SrCaFeTaO$_{6}$ (space group P2$_{1}$) | DFT (r2SCAN) | IR intensity of the strongest mode 2192 km/mol per formula unit | volume-normalized sum of all IR mode intensities 112.85 km/mol per Å³ | IR intensity ratio I$_{max}$/ΣI 16 % | highest zone-centre vibrational wavenumber excluding the longitudinal-optical (LO) shift 818 cm⁻¹
BaAg2SnS4 (space group I222) | r2SCAN+rVV10 | IR intensity of the strongest mode 335 km/mol per formula unit | volume-normalized sum of all IR mode intensities 10.01 km/mol per Å³ | IR intensity ratio I$_{max}$/ΣI 17 % | highest zone-centre vibrational wavenumber excluding the longitudinal-optical (LO) shift 353 cm⁻¹
AgCuZnGeTe$_{4}$ (space group I$\bar{4}$) | DFT (r2SCAN) | IR intensity of the strongest mode 214 km/mol per formula unit | volume-normalized sum of all IR mode intensities 3.23 km/mol per Å³ | IR intensity ratio I$_{max}$/ΣI 29 % | highest zone-centre vibrational wavenumber excluding the longitudinal-optical (LO) shift 218 cm⁻¹
La2MgMnO6 (space group P21/c) | r2SCAN+U | IR intensity of the strongest mode 957 km/mol per formula unit | volume-normalized sum of all IR mode intensities 79.19 km/mol per Å³ | IR intensity ratio I$_{max}$/ΣI 10 % | highest zone-centre vibrational wavenumber excluding the longitudinal-optical (LO) shift 712 cm⁻¹
Ca$_{2}$Cu(PO$_{4}$)$_{2}$ (space group P$\bar{1}$) | r2SCAN+U+rVV10 | IR intensity of the strongest mode 1770 km/mol per formula unit | volume-normalized sum of all IR mode intensities 46.74 km/mol per Å³ | IR intensity ratio I$_{max}$/ΣI 23 % | highest zone-centre vibrational wavenumber excluding the longitudinal-optical (LO) shift 1082 cm⁻¹
LiLa$_{3}$MnO$_{7}$ (space group P2$_{1}$/m) | DFT (r2SCAN) | IR intensity of the strongest mode 1397 km/mol per formula unit | volume-normalized sum of all IR mode intensities 73.74 km/mol per Å³ | IR intensity ratio I$_{max}$/ΣI 13 % | highest zone-centre vibrational wavenumber excluding the longitudinal-optical (LO) shift 719 cm⁻¹
Zn(OH)Cl (space group P63mc) | r2SCAN+D3 | IR intensity of the strongest mode 535 km/mol per formula unit | volume-normalized sum of all IR mode intensities 32.41 km/mol per Å³ | IR intensity ratio I$_{max}$/ΣI 33 % | highest zone-centre vibrational wavenumber excluding the longitudinal-optical (LO) shift 3705 cm⁻¹